First-principles data

Si(100)-(2×1), with one H on each dimer atom, after adding 5.1 HF per nm², one impact of a neutral 25 eV Ar atom, incident along the normal, aimed at a point 0.1 Å from the highest Si atom, on a line that passes 1.17 Å from H 1.0 Å above the top and 1.29 Å from H 0.5 Å above the top, slab at 0 K, at the moment of the greatest force on the projectile / DFT-r2SCAN (remark: not checked against measurements; one trajectory, not a mean) / potential energy (relative to the slab at rest and the projectile far away) 11.88 eV
bare (110) face of W, one impact of a neutral 50 eV Ar atom, θ$_{i}$ = 75° from the normal, impact parameters b$_{1}$ = 1.79 Å and b$_{2}$ = 1.24 Å (both top-layer W), T$_{s}$ = 0 K, at F$_{max}$ on the projectile / RPBE on r2SCAN geometries (remark: not checked against measurements; one trajectory, not a mean) / potential energy (relative to the slab at rest and the projectile far away) 3.63 eV
β-Si$_{3}$N$_{4}$ (0001) with 6.0 NH$_{2}$ and 6.0 NH per square nanometre, in which 4.0 NH$_{2}$ per square nanometre have been exchanged for Cl, one impact of a neutral 25 eV Ar atom, incident along the normal, aimed at a point 0.1 Å from the highest Si atom, on a line that passes 0.53 Å from H 0.8 Å above the top and 0.93 Å from N at the top, slab at 0 K, at the moment of the greatest force on the projectile / r2SCAN+rVV10 on r2SCAN geometries (remark: not checked against measurements; one trajectory, not a mean) / potential energy (relative to the slab at rest and the projectile far away) 6.19 eV
HfO$_{2}$($\bar{1}$11) (monoclinic, clean surface), one impact of a neutral 50 eV Ar atom, tilted 30° from normal incidence, impact parameter 1.97 Å relative to O 1.0 Å under the top and 0.48 Å relative to Hf 1.5 Å under the top, 0 K, at the instant of greatest force acting on the projectile / RPBE on r2SCAN geometries (remark: not checked against measurements; one trajectory, not a mean) / potential energy (relative to the slab at rest and the projectile far away) 35.90 eV
α-cristobalite SiO$_{2}$(101) with 4.9 Si–H per nm², one impact of a neutral 25 eV Ar atom, perpendicular incidence, path 0.66 Å from H lying 0.8 Å above the top and 1.16 Å from Si lying 0.5 Å below the top, slab temperature 0 K, at the time of largest force on the projectile / r2SCAN+rVV10 on r2SCAN geometries (remark: not checked against measurements; one trajectory, not a mean) / potential energy (relative to the slab at rest and the projectile far away) 13.29 eV
bare amorphous Al$_{2}$O$_{3}$, one impact of a neutral 15 eV Ar atom, 0 K slab, normal-incidence trajectory whose line lies 0.79 Å from O 0.6 Å under the top and 0.88 Å from Al 1.2 Å under the top, taken at the projectile's force maximum / PBEsol on r2SCAN geometries (remark: not checked against measurements; one trajectory, not a mean; a learned potential made the glass) / potential energy (relative to the slab at rest and the projectile far away) 8.68 eV
single-layer WS$_{2}$ nanosheet, one impact of a neutral 35 eV Ar atom, normal-incidence trajectory aimed 0.1 Å off the highest atom (S), 0.10 Å from S at the top and 1.73 Å from W at depth 1.6 Å below the top, slab at 0 K, at the moment the force on the projectile is greatest / r2SCAN+rVV10 on r2SCAN geometries (remark: not checked against measurements; one trajectory, not a mean) / potential energy (relative to the slab at rest and the projectile far away) 16.93 eV
bare amorphous InGaZnO$_{4}$, one impact of a neutral 35 eV Ar atom, 0 K slab, normal-incidence trajectory whose line lies 0.86 Å from O 2.0 Å under the top and 1.02 Å from Zn 2.0 Å under the top, taken at the projectile's force maximum / r2SCAN+rVV10 on r2SCAN geometries (remark: not checked against measurements; one trajectory, not a mean; a learned potential made the glass) / potential energy (relative to the slab at rest and the projectile far away) 18.87 eV
bare (111) face of Cu, one impact of a neutral 5 eV Cl atom, at normal incidence, lateral offsets 0.71 Å and 1.90 Å from two Cu atoms at the top, surface at 0 K, at F$_{max}$ on the projectile / r2SCAN+rVV10 on r2SCAN geometries (remark: not checked against measurements; one trajectory, not a mean) / potential energy (relative to the slab at rest and the projectile far away) 1.28 eV
Cl/Ge(100)-(2×1) (two Cl per dimer, one on each atom), one impact of a neutral 25 eV Ar atom, normal-incidence trajectory, lateral offset 0.71 Å from Ge (2.6 Å below top) and 1.29 Å from Ge (4.0 Å below top), T = 0 K, evaluated when the force on the projectile is greatest / RPBE on r2SCAN geometries (remark: not checked against measurements; one trajectory, not a mean) / potential energy (relative to the slab at rest and the projectile far away) 18.32 eV
Mo(110), with half a layer of O in threefold hollows (2×1), one impact of a neutral 50 eV Ar atom, incident along the normal, aimed at a point 0.1 Å from the highest Mo atom, on a line that passes 1.77 Å from O 1.1 Å above the top and 1.78 Å from O 1.1 Å above the top, slab at 0 K, at the moment of the greatest force on the projectile / r2SCAN+rVV10 on r2SCAN geometries (remark: not checked against measurements; one trajectory, not a mean) / potential energy (relative to the slab at rest and the projectile far away) 34.68 eV
clean Si$_{0.5}$Ge$_{0.5}$(100)-p(2×2) surface with buckled dimers, one impact of a neutral 15 eV Ar atom, normal incidence, aimed at a point 0.1 Å from the middle of the widest gap between the top atoms, trajectory passing 0.51 Å from a Ge atom 2.9 Å below the top and 1.52 Å from a Ge atom 4.3 Å below the top, slab at 0 K, at peak force on the projectile / DFT-r2SCAN (remark: not checked against measurements; one trajectory, not a mean) / potential energy (relative to the slab at rest and the projectile far away) 10.04 eV